Simulation summary

SCAN0 predicts that Be2GeSiAs2P2 in P1 has an energy of mixing ΔE_mix (reference states: Be2GeSiP4 and Be2GeSiAs4, both in space group I-4) of 3.871 meV atom⁻¹.